| crystal | system | functional | remark | transition level above valence band of amorphous InGaZn4O7 (+5/+4) [eV] |
|---|---|---|---|---|
| N substituting for O near the a-Al₂O₃/a-InGaZn₄O₇ interface | 1.0 Å into the amorphous InGaZn4O7 from interface 1, at a site bonded to 1 Al + 2 Ga + 1 Zn | TASK | one site in one model; a metastable level in HSE06; the glass itself may hold the carrier; a nearby site is lower; a lower state of another sort isn't counted; includes a wider rearrangement of the stack; not converged with the cell's size; an unsure charge correction; the same calculation in HSE06 missed its lab check | 0.60 |